## defect complex of an oxygen vacancy and an added hydrogen atom near the a-SiO2/a-InGaZnO4 heterointerface, 2.2 Å from interface 1 on the amorphous InGaZnO4 side
DFT-r2SCAN results
remark: one site in one model; the passivant doesn't stay bonded at the defect; not checked against measurements
binding energy with respect to atomic H (positive = exothermic binding), q = +1 → +1: 3.61 eV

## O vacancy with added H near the interface of SiO2 on Si(001) (model 2), 0.8 Å from interface 1 on the Si side
DFT-r2SCAN results
remark: one site in one model; not checked against measurements
BE relative to gas-phase atomic H (E_F − E_V = 0 in Si, positive = favorable binding): 2.00 eV